First-principles data

At the HSE06 on r2SCAN geometries level, the screw-type threading dislocation in InN (P6_3mc) (Burgers vector [0001], line along [0001], core structure: double 6 ring, with its middle columns unbonded, dipole array with cores 21 Å apart) (remark: not checked against measurements; the cell has little or no gap, so it may not be converged) shows a total dislocation energy per unit length, core plus elastic of 2.848 eV/Å.
According to HSE06 ΔSCF on r2SCAN+rVV10 geometries, a C atom (bonded to H, 2 C and Ru; one of 8 alike) of intact adsorbed RuCp2 on bare β-Si3N4(0001) (coverage 0.67 per nm²) (remark: its lab check passed, but had no case like this; the surface is metastable, as it has a lower form; partly dissociated, with a bond stretched by over 18%) has a C 1s binding energy (referenced to the vacuum level of the adsorbate-free surface, calibrated to one measured line) of 291.52 eV.
At the r2SCAN-D4//ωB97X-D3(BJ) level, the gas-phase dissociative electron attachment e⁻ + WOF → WF⁻ + O (remark: not checked against measurements) shows a thermochemical threshold at 0 K of 6.86 eV.
At the B2GP-PLYP-D3(BJ)//ωB97X-D3(BJ) level, the dipolar dissociation (DD) channel e⁻ + ZrH2Cl → H⁻ + [ZrHCl]⁺ + e⁻ (gas phase) (remark: not checked against measurements; a structure keeps a stray imaginary mode) shows a thermochemical threshold at 0 K of 9.58 eV.
At the r2SCAN-D4/SMD//B3LYP-D4 level, aqueous Si–Cl bond cleavage in SiCl3-Cl by H2O with the assistance of HF (3 added explicit waters, c(etchant) = 1 mol/L, along the associative path) (remark: this method missed its lab check; the change with temperature is unreliable) shows a lg(k/s⁻¹) per bond from Eyring theory at 80 °C and c(etchant) = 1 mol/L of 3.6.
According to rev-vdW-DF2, the reaction HCOOH* + O* → HCOO* + OH* on Ru(0001) precovered with 11.8 O per nm² (1.02 nm² cell) has an O–H distance in the transition state, breaking bond of 1.32 Å, a H-O bond length in the transition state (forming bond) of 1.13 Å, a modulus of the imaginary harmonic frequency of the transition structure on a rigid slab of 354 cm-1, a q_Bader(ads) at the TS of -0.84 e and a zero-point energy correction to the forward activation energy of -0.12 eV.
At the r2SCAN ΔSCF on r2SCAN+rVV10 geometries level, a surface Zr atom (bonded to 6 O and H; 1.3 Å below the adsorbate-free surface's top heavy atom) beside reacted B2H6 (rearranged) on monoclinic ZrO2(-111) hydroxylated to 4.5 bridged OH groups/nm² (adsorbed at an areal density of 0.75/nm²) (remark: its lab check passed, but had no case like this; other products may be lower; less sure for a transition metal in a compound) shows a ΔE_B(Zr 3d5/2) relative to the substrate line of 0.41 eV, a Zr 3d5/2 BE shift from the substrate line (initial-state part only) of 0.33 eV and a Zr 3d5/2 core-level shift from the substrate line (final-state part only) of 0.08 eV.
At the DFT-r2SCAN level, a Zn atom (bonded to 5 O; 3.70 Å from the defect) at interstitial H (charge -1; as H on metal; nearest metals In at 1.8 Å, Zn at 1.9 Å, In at 2.7 Å, Zn at 2.8 Å and Zn at 3.6 Å) in non-crystalline In–Ga–Zn oxide with [In]:[Ga]:[Zn] = 5:1:3 (remark: such values missed their lab check; a learned potential made the glass; usually not the lowest form at this charge) shows a ⁶⁷Zn quadrupolar coupling constant C_Q of 19.3 MHz and an electric-field-gradient (EFG) asymmetry η of 0.39.
At the optB86b-vdW on r2SCAN geometries level, Mo on Nb's site in Nb2N (P-31m) (remark: not checked against measurements) shows a solution energy of Mo relative to bulk Mo and bulk Nb of 0.99 eV.
At the r2SCAN with half a core hole level, an O atom (neighbours Ga at 1.90 Å (which has 4 O), In at 2.12 Å (5 O), In at 2.30 Å (5 O), In at 2.59 Å (6 O); 3.93 Å from the defect) at an O vacancy (charge +2; the missing O was bonded to 1 In, 1 Ga and 1 Zn; nearest metals In at 2.2 Å, Ga at 2.4 Å, Zn at 2.7 Å, Zn at 2.8 Å and In at 3.2 Å) in amorphous InGaZnO4 (a-InGaZnO4) (broadening of 1 eV, energy axis shifted so the ZnO peak matches experiment) (remark: not checked against measurements; a learned potential made the glass) shows an O K-edge XANES peak height (absolute cross section, peak 1 of 2) of 1.27 Mb and a cross section at the 2nd of 2 maxima in the O K-edge NEXAFS of 1.03 Mb.
At the transition-state theory with Eckart tunneling on PW6B95-D3(BJ)//ωB97X-D3(BJ) (ωB97X-V for some structures) level, the gas-phase protolysis WCl6 + CH3CH(CH3)OH → W(CH3CH(CH3)O)Cl5 + HCl (remark: the same calculation in ωB97M-V missed its lab check on rates) shows a log10 of the bimolecular rate constant in cm³/(molecule·s) at 100 °C (high-pressure limit) of -24.1, a log10 of the bimolecular rate constant in cm³/(molecule·s) at 200 °C (high-pressure limit) of -22.1, a log10 of the bimolecular rate constant in cm³/(molecule·s) at 300 °C (high-pressure limit) of -20.8 and a log10 of the bimolecular rate constant in cm³/(molecule·s) at 400 °C (high-pressure limit) of -19.9.
According to HSE06 + transition-state theory with r2SCAN prefactors, oxygen vacancy in amorphous gallium–zinc oxide (Ga:Zn atomic ratio 1:1) (162-atom model no. 3) (remark: a learned potential made the glass; not checked against measurements) has an activation energy E_a for diffusion of the defect with charge +2 between 100 and 400 °C of 1.59 eV and a log10 of the diffusion pre-exponential factor D_0 in cm²/s, charge state +2, 100 to 400 °C of 0.2.
At the r2SCAN+rVV10 level, the reaction HfBr3* + F* + SiBr4(g) → HfBr4* + SiFBr3(g) at a top Hf atom (originally bonded to 5 F and 1 O) on F-covered amorphous HfO2 (6.7 F atoms/nm²) (1.19 nm² slab cell) (remark: not checked against measurements; a state may be metastable; one patch of a glass that a learned potential made; the surface is metastable, as it has a lower form) shows a ΔE_rxn for the ligand-uptake step of -0.32 eV.
At the DFT-PBEsol level, the band of the bend of OH bonded to Si (mixed with the bend of OH bonded to Hf and Si; Si-O stretch of OH bonded to Si; the 2nd highest in wavenumber of 3 such; one mode per cell) at the reacting site after the step O-H* + Hf(OMe)4 → O-Hf(OMe)3* + MeOH on α-cristobalite SiO2(101) with a single-silanol density of 4.9 nm⁻² (1.6 nm² per periodic cell) (remark: such values missed their lab check in r2SCAN+rVV10; the product may have lower forms) shows a band position (harmonic approximation) of 996 cm-1.
According to DFT-r2SCAN, a Zn atom (bonded to 4 O; 2.93 Å from the defect) at interstitial H (charge +1; as a hydroxyl; nearest metals Ga at 2.4 Å, Zn at 2.5 Å, Zn at 2.8 Å, Zn at 2.9 Å and Zn at 2.9 Å) in non-crystalline In–Ga–Zn oxide with [In]:[Ga]:[Zn] = 1:3:2 (remark: not checked against measurements; a learned potential made the glass; without the cell's charged background, about 0.2 eV higher per unit of positive charge; with the core hole its sign may differ) has an initial-state Zn 1s core-level binding energy shift relative to the Zn average in the defect-free film of 0.03 eV and a ΔE_B(Zn 1s, initial state) with respect to the same site in the defect-free cell of 0.20 eV.
According to r2SCAN on r2SCAN+rVV10 geometries, one HCl molecule in non-crystalline SiOCN with 11 atom % H (represented by Si40O40N18C10H14) (one cell's bottleneck, ring composition 10 Si, 3 C, 2 N, 5 O, center 2.26 Å from the nearest unperturbed host atom, shortest guest–host distance 1.34 Å (H–O)) (remark: not checked against measurements; the glass is a bond-switching model; for the intact gas, which may also react with the glass) has a gas permeation barrier, taken as the maximum insertion energy along the easiest path through the glass with respect to the free gas of 1.42 eV and a diffusion activation energy E_D (maximum along the most favourable pathway through the glass, measured from the most stable site) of 1.72 eV.
According to DFT (LDA), w-GaN:In with In at 41.7% of cation sites (zero stress, one Ga28In20N48 special quasirandom structure (SQS), single-domain) (remark: the same calculation in r2SCAN+rVV10 missed its lab check) has a piezo coefficient d33 of 4.7 pm/V, a piezo coefficient d31 of -2.4 pm/V, a piezo coefficient d15 of -5.3 pm/V and a film piezoelectric modulus d33,f under substrate clamping, along c of 3.15 pm/V.
According to HISS, a molecule of O2 occupying an interstice in an amorphous oxide of Ga and Zn in the atomic ratio 1:2 (next to a void, where at charge 0 it settles as triplet-state O2, both O atoms lacking metal bonds, Fermi level at the bottom of the conduction band, O2 gas as the reference state) (remark: a learned potential made the glass; not checked against measurements, and a related check on crystals missed; without dispersion; one site in one model) has an E_f (q = 0) of 0.30 eV, an E_f (q = -1) of -0.74 eV and an E_f (q = -2) of -1.89 eV.
According to HSE06-D3(BJ)//r2SCAN+rVV10, the reaction GeH3* → GeH2* + H* (decomposition of an adsorbed fragment; the group's H moves to a surface Si atom that is three or more bonds from its site, and its Ge atom bonds to a surface Si atom that is bonded to its site) at the two atoms of one dimer (Si-GeH3 and Si-H) on otherwise clean Si(001)-2×1 with an in-plane strain of −1.5% (in-plane supercell area 2.29 nm²) (remark: r2SCAN+rVV10 missed its lab check on barriers; a bare dimer is flat rather than buckled in some state; a lower path may exist; its electronic state is in doubt; other bonds change too; the path was followed in a higher electronic state) has an activation energy E_a of 0.88 eV, an activation energy of the reverse reaction of 0.88 eV and a max(E_j − E_i) over all states i and later states j of the reaction path of 0.91 eV.
At the LAK on r2SCAN geometries level, an O vacancy (charge +1; the missing O was bonded to 1 Ga and 3 Zn; nearest metals Ga at 1.7 Å, Zn at 2.1 Å, Zn at 2.4 Å, Zn at 2.7 Å and Zn at 3.3 Å) in non-crystalline In–Ga–Zn oxide with [In]:[Ga]:[Zn] = 1:3:6 (remark: not checked against measurements; a learned potential made the glass; this form is never the stable one in HSE06) shows a standard deviation σ of the entire In, Ga and H hyperfine pattern in ESR of 116.7 mT, a standard deviation of the full EPR spectrum due to In, Ga and H hyperfine splittings excluding the largest-contributing nucleus of 11.8 mT and a participation ratio (PR) of the spin density as a fraction of a roughly 150-atom cell of 0.039.
According to HSE06-D3(BJ)//r2SCAN+rVV10, the reaction Pd* + 2 Cl* + Hacac(g) → Pd vacancy + PdCl(acac)(g) + HCl(g) at a top Pd atom (originally bonded to 4 Cl) on α-PdCl2(110) (1.55 nm² cell) (remark: r2SCAN+rVV10 missed its lab check on which materials etch) has an overall ΔE per removed atom of 5.12 eV.
According to LC-ωPBE-D3(BJ)/SMD//B3LYP-D4 with no outer waters, the complexation reaction [RuO(OH)4] + H2O2 ⇌ [RuO(O2)(OH)2(H2O)] + H2O in aqueous medium (ligand, in any protonation state: peroxide) (remark: not checked against measurements, and ωB97M-V/SMD's mean absolute error on binding constants is 8.1 log units; a ligand is largely a radical, so the oxidation state is only formal) has a log10 equilibrium constant (25 °C) of 7.2.
At the PBEsol (partly with r2SCAN force constants) + T-matrix and Boltzmann transport level, Ga on Ge's site in diamond-cubic Ge (Fd-3m) (charge -1, no free-carrier scattering) (remark: the same calculation in r2SCAN missed its lab check on dopants that give free carriers; the host's gap nearly or wholly closes in this functional) shows a number density of defects degrading the 300 K lattice thermal conductivity by 10% of 1.9e+20 cm^-3.
At the DFT-PBEsol level, ZrO2:Ba (Pca2₁, 6.25% cation-site substitution, 3.12% of O sites vacant for charge balance) (stress-free, Zr30Ba2O62 SQS supercell, one configuration) (remark: not checked against measurements) shows a Hill bulk modulus, B_H of 174 GPa and a Hill average of the shear modulus, μ_H of 87 GPa.